DFT results

According to HSE06, interstitial C in 4H-SiC (P63mc) (4H polytype, charge -1, spin 1/2, about Cs symmetry, nucleus: C with 4 Si at 1.85 to 1.89 Å, 2.8 Å from the atom with the most spin, mean of 2 alike) has a ¹³C hyperfine A-tensor eigenvalue closest to zero of 13.1 MHz, an intermediate-magnitude principal value of the ¹³C hyperfine tensor of 13.3 MHz, a largest-magnitude principal value of the ¹³C hyperfine tensor of 19.1 MHz and a core-polarization contribution to the ¹³C isotropic hyperfine coupling constant of -1.38 MHz.